DFT results

| Formula | System | Theory | Remark | Result |
|---|---|---|---|---|
| interstitial O near the a-SiO2/a-InGaZnO4 interface in structure model 2 | 6.3 Å into the amorphous InGaZnO4 from interface 2, bonded to 1 Ga + 1 In + 1 Zn at charge +2, bonded to 1 Ga + 1 In + 1 Zn at charge -2 | TASK | one site in one model; the defect moves or rebonds away from this site; its depth differs with its charge; the same calculation in HSE06 missed its lab check | effective correlation energy U (charge 0) 0.71 eV |
| an O vacancy near the interface of monoclinic ZrO2(001) on amorphous SiO2 | 5.9 Å into the monoclinic ZrO2 from interface 2, at a site bonded to 3 Zr | HSE06 hybrid DFT | one site in one model; this method missed its lab check | effective correlation energy U (charge +1) 0.39 eV; effective correlation energy U (charge 0) 0.89 eV; effective correlation energy U (charge -1) 0.15 eV |
| interstitial O near the interface of SiO2 on the polar faces of 4H-SiC | 0.6 Å into the amorphous SiO2 from interface 2, the C face, (000-1), of 4H-SiC against SiO2, bonded to 1 C + 2 Si at charge +2, bonded to 2 Si at charge -2 | HISS | one site in one model; its depth differs with its charge; the same calculation in HSE06 missed its lab check | effective correlation energy U (charge +1) -1.75 eV |
| V_As near the Al2O3/As-terminated GaAs(001) interface | 9.4 Å into the GaAs from interface 1, the upper As-terminated (001) face of GaAs against Al2O3, at a site bonded to 4 Ga | HISS | one site in one model; the same calculation in HSE06 missed its lab check | effective correlation energy U (charge +2) -0.30 eV; effective correlation energy U (charge +1) 1.03 eV; effective correlation energy U (charge 0) -0.09 eV |
| substitutional W on the Hf site near the interface of amorphous HfO2 on monolayer WSe2 | 7-coordinated site (all O) in amorphous HfO2, 5.9 Å away from interface 1 | HISS | one site in one model; the same calculation in HSE06 missed its lab check | effective correlation energy U (charge +1) 0.41 eV |
| C-for-Si substitution in the near-interface region of the Al2O3/4H-SiC(0001) stack | in 4H-SiC at a depth of 0.6 Å from its C-face (000-1) interface with Al2O3 (no. 2), 4 C in the site's first shell | TASK | one site in one model; includes a wider rearrangement of the stack; not converged with the cell's size; the same calculation in HSE06 missed its lab check | effective correlation energy U (charge -1) 2.16 eV |
| hydrogen interstitial (H_i) in the vicinity of the interface between HfO2/SiO2 and Si0.75Ge0.25(001) coherently strained to silicon | 0.1 Å into the Si0.75Ge0.25 from interface 1, the upper (001) face of Si0.75Ge0.25 against SiO2, bonded to 1 Ge + 1 Si at charge +1, bonded to 1 Si at charge -1 | HSE06 hybrid DFT | one site in one model; this method missed its lab check | effective correlation energy U (charge 0) 0.20 eV |
| interstitial H near the interface of Al2O3 on In0.5Ga0.5As(110) | 0.1 Å into the amorphous Al2O3 from interface 2, the lower (110) face of In0.5Ga0.5As against Al2O3, bonded to 1 As at charge +1, bonded to 1 As at charge -1 | HSE06 hybrid DFT | one site in one model; not converged with the cell's size; this method missed its lab check | effective correlation energy U (charge 0) -2.00 eV |
| oxygen interstitial defect in amorphous In-Ga-Zn oxide of metal composition In:Ga:Zn = 1:2:1 | at a site where it rests at charge 0 as a peroxide ion, with O bonded to Ga at 1.91 Å, Zn at 1.94 Å, and O bonded to Ga at 1.87 Å | r2SCAN meta-GGA | a learned potential made the glass; not checked against measurements, and a related check on crystals missed; a single hole may be bound too weakly; one site in one model; includes a lasting rearrangement of the glass | effective correlation energy U 0.16 eV |
| silicon vacancy (V_Si) in the vicinity of the Si(111)-Si3N4 interface | 3.7 Å from interface 1 into the Si, bonded to 4 Si atoms | HISS | one site in one model; the defect moves or rebonds away from this site; the same calculation in HSE06 missed its lab check | effective correlation energy U (charge +1) -0.85 eV; effective correlation energy U (charge 0) 1.66 eV; effective correlation energy U (charge -1) 0.65 eV |
| an As vacancy near the interface of HfO2 on GaAs(110) | 5.0 Å into the GaAs from interface 1, the upper (110) face of GaAs against HfO2, at a site bonded to 4 Ga | TASK | one site in one model; the defect moves or rebonds away from this site; the same calculation in HSE06 missed its lab check | effective correlation energy U (charge -1) 0.33 eV; effective correlation energy U (charge -2) -0.42 eV |
| In dangling-bond defect (two In–As back bonds, one In–O) in the interfacial region of HfO2 on In-terminated InAs(001) | interface 1 (cation-terminated upper (001) face of InAs under HfO2), 0.2 Å into InAs | TASK | one site in one model; the same calculation in HSE06 failed its lab check on Si and SiC | effective correlation energy U (charge 0) 0.20 eV |